Calculated properties

Compound	Symmetry	System	Method	Remark	N_unpaired (q = +1)	N_unpaired (q = 0)	N_unpaired (q = -1)
Li4TaNb3O12 (lithium tantalum niobium oxide)	R3, rhombohedral	W_Ta center	r²SCAN with HSE06 band edges	further charges may be stable	0.00	1	2